When Cr₃Pd₄ [I4/mmm, #139] is calculated with r²SCAN-L (remark: doubtful), the density of states within about 0.2 eV of the Fermi energy is 1.400 states/eV per atom.